Computed values

crystal	space group	functional	mean distance between the indium site and the 5 closest atoms [angstrom]
HgTlInSnBr4	Cm	DFT-r2SCAN	3.229